Simulation summary

At the DFT (LDA) level, an antiparallel CdI2-type PbCl2 bilayer along the AbC AcB → AbC BaC sliding path (sites lettered from the bottom, anions in capitals) (remark: the same calculation in r2SCAN+rVV10 missed its lab check) shows a Frenkel–Kontorova soliton width for a shear wall of 1.77 nm. At the r²SCAN+rVV10 level, the AbBcBbA BcCaCcB → AbBcBbA CaAbAaC interlayer slide in parallel bilayer MoSi2N4 (under a vertical pressure of 2 GPa, sites lettered from the bottom, anions in capitals) (remark: this method missed its lab check) shows a Frenkel–Kontorova soliton width for a shear wall of 5.78 nm. At the rev-vdW-DF2 level, a bilayer of MoSSe (Se-Mo-S from the bottom) on MoSSe (S-Mo-Se from the bottom) sliding from AbA BcB to AbA CaC stacking (under a vertical pressure of 4 GPa, sites lettered from the bottom, anions in capitals) (remark: the same calculation in r2SCAN+rVV10 missed its lab check; sensitive to the choice of valence shells) shows a Frenkel–Kontorova soliton width for a shear wall of 2.46 nm.